First-principles data

At the PET-OMat-S (machine-learned potential) level, CeFeGe3 (space group I4mm) shows a lowest zone-centre optic mode frequency (negative when imaginary) of 98.93 cm⁻¹.
At the r2SCAN meta-GGA level, ordered PbS0.25Se0.5Te0.25 (space group P4/mmm) (-0.5% (001) biaxial strain) shows an atomic volume of 30.0 A^3/atom.